First-principles data

| formula | case | theory | remark | result |
|---|---|---|---|---|
| a free-standing (101) film of 6 cation layers cut from anatase (I41/amd) TiO2 | 2×1 cell, bare, doped with 2 Nd for Ti and 1 O vacancy per 39 Å² cell, dopants in the outermost cation layer | r²SCAN+rVV10 | this method missed its lab check | dopant segregation energy referenced to the mid-film site, negative when segregation is favored -0.263 eV per Nd |
| amorphous MgSiO₃ network | reaction Si-O + HCl → Si-Cl + H-O of one molecule with one Si-O bond, for cleavage of one typical Si–O bond of length 1.62 Å, Si center bound to 4 O, departing O bound to 1 Si and 2 Mg, angles at O of 97° and 129° to the bond | r²SCAN+rVV10 | a learned potential made the glass; other bonds change too; the molecule splits at another bond first | reaction-energy zero-point correction ΔZPE (free gas and pristine glass as reference) 0.17 eV |